| Compound | Space group | System | Method | Remark | Surface energy per unit area [J/m2] |
|---|---|---|---|---|---|
| Li₂BaSrSb₂(112̄0) surface | No. 164 | t_film = 7.2 Å | r²SCAN | - | 0.69 |
| RhNi₃Al₄(110) surface | No. 123 | t_film = 10.2 Å | HSEsol | doubtful: it includes the strain energy of another functional's geometry | 2.02 |
| NbAsO₅(100) surface | No. 85 | t_film = 13.2 Å | MS0 | doubtful: it includes the strain energy of another functional's geometry | 1.01 |
| Ag2In3 | C2/m | (100) surface, 4.5 Å film | HSE06 | doubtful: it includes the strain energy of another functional's geometry | 0.52 |
| LiMnF₄(010) surface | No. 14 | t_film = 7.0 Å | r²SCAN | - | 0.45 |
| Heusler YAg₂In(110) surface | - | t_film = 7.3 Å | PET-OMat-S (machine-learned potential) | - | 0.90 |
| TiPt₂Zn₂(001) surface | No. 12 | t_film = 13.3 Å | HSE06 | doubtful: it includes the strain energy of another functional's geometry | 1.29 |
| V₄WRu(100) surface | No. 65 | t_film = 4.2 Å | optB88-vdW | doubtful: it includes the strain energy of another functional's geometry | 2.95 |
| FePt₅Zn₄(110) surface | No. 123 | t_film = 4.0 Å | PBEsol+SOC | doubtful: it includes the strain energy of another functional's geometry | 1.96 |
| K₂MgCoH₆(112̄0) surface | No. 164 | t_film = 11.5 Å | LDA | doubtful: it includes the strain energy of another functional's geometry | 0.33 |
| LaFeSi₂(100) surface | No. 63 | t_film = 8.2 Å | optB88-vdW | doubtful: it includes the strain energy of another functional's geometry | 1.79 |
| Ti5Si | Cmmm | (100) surface, 3.9 Å film | PET-OMAD-S (machine-learned potential) | - | 1.60 |
| BaAg5Ga2 | Immm | (010) surface, 11.3 Å film | PBEsol | - | 0.88 |
| scheelite HoVO₄(001) surface | - | t_film = 11.1 Å | PBEsol | doubtful | 0.70 |
| Fe₇Co(100) surface | No. 139 | t_film = 4.0 Å | PBEsol | - | 2.82 |
| Ti3Nb2C2N3 | I4/mmm | (001) surface, 10.8 Å film | HSE12s | doubtful: it includes the strain energy of another functional's geometry | 2.08 |